Calculated properties

HISS predicts that InGe in P4/mmm has an average DOS within approximately ±0.2 eV of the Fermi level of 0.404 states/eV per atom and a mean Fermi velocity ⟨vF⟩ of 14.04 10⁵ m/s. MACE-MPA-0 (machine-learned potential) predicts that Ga3InP3Sb in Amm2 has a K0 of 68 GPa.